Simulation summary

Within r²SCAN+rVV10, ZrB in R-3m is found to have a net magnetic moment μ of 0.00 μB/atom. ordered Ge13Te1.5Se0.5 in Pm was studied in r²SCAN+rVV10, where its volume per atom equals 24.2 A^3/atom. TiVRe10N6 in P-6m2 was studied in r2SCAN, where its volumetric mass density equals 16.77 g/cm³, its energy above the lowest-energy combination of other phases equals 23 meV atom⁻¹, its cohesive energy Ec equals 6.74 eV per atom and its density of states at the Fermi level equals 0.30 per eV per atom. Ti4Pd20AgAu11In4 in P2 was studied in r2SCAN, where its compression modulus equals 166 GPa. Within r2SCAN, the cubic K2Sn2O3 (201) surface (remark: on (201), N next to Sn, H to O) is found to have a r2SCAN final-state (FS) energy of NH3 split into neighbouring adsorbates of -1.49 eV. GeSb2Te4 in R3m was studied in r²SCAN+rVV10, where its net magnetic moment μ equals 0.00 μB/atom. Within r2SCAN, K7La5H2O10 in R-3m is found to have a net magnetic moment μ of 0.00 μB/atom. the orthorhombic CaTa2O6 (010) surface was studied in r2SCAN, where its γ_surf equals 1.10 J/m^2. Within r²SCAN+rVV10, Mg3In3Bi in Cmmm is found to have a volume per atom of 24.5 A^3/atom. Ca4Bi4WO13 in P4/m was studied in r²SCAN+rVV10, where its net magnetic moment μ equals 0.00 μB/atom. CdSiTe3 in P42/mnm was studied in HSE06 with spin-orbit coupling, where its HSE06+SOC band gap equals 1.68 eV, its valence-band-edge spin splitting calculated with HSE06 equals 0.000 meV, its linear spin-splitting coefficient at the valence band maximum (HSE06) equals 0.00 eV Å, its Rashba character of the spin texture around the valence band maximum in HSE06 equals 0.00 %, its CB-edge spin splitting Δc from HSE06 equals 0.000 meV and its coefficient of the k-linear term in the conduction-band-edge spin splitting calculated with HSE06 equals 0.00 eV Å. K2CuVS4 in Fddd was studied in r2SCAN, where its volumetric mass density equals 2.67 g/cm³, its energy above the lowest-energy combination of other phases equals 17 meV atom⁻¹ and its cohesive energy Ec equals 3.94 eV per atom.